ordinary-density a-SiO2 constructed with a bond-switching algorithm, one H2 molecule by PBE0-D3(BJ) on r²SCAN+rVV10 geometries (remark: not checked against measurements; the glass is a bond-switching model) -> solution energy at the lowest site (from the free gas, negative if bound, median over 5 cells) -0.15 eV